DFT results

Compound, Symmetry, Method, Ionisation energy by DD-RSH-CAM [eV], Electron affinity by DD-RSH-CAM [eV]
Cs3LuH6(101) surface, "P-1, no. 2", "DD-RSH-CAM, as a correction to r2SCAN", 4.98, -0.34